Calculated properties

Q: What does r²SCAN give for neutral In on the La site in LaYInGa (space group P4mm) (32-atom supercell)?
A: The mean outward NN displacement Δr around the defect is -0.092 Å and the maximum change in position of a host atom is 0.620 Å.

Task: estimate the r²SCAN result for a neutral Ir vacancy (4-fold site) in Mo2Ir3B5 (space group Imm2) (50-atom cell).
Answer: mean outward NN displacement Δr around the defect -0.063 Å and maximum change in position of a host atom 0.126 Å

Q: What does r²SCAN give for a neutral missing Zr atom in ordered Hf0.5Zr0.5O2 (space group I4_1/amd) (24-atom supercell)?
A: The mean outward NN displacement Δr around the defect is 0.079 Å and the maximum change in position of a host atom is 0.094 Å.

Task: estimate the r²SCAN result for neutral Hf on the Zr site (site 2 of 3) in HfZrCN (space group P3m1) (36-atom supercell).
Answer: mean outward NN displacement Δr around the defect -0.020 Å and maximum change in position of a host atom 0.024 Å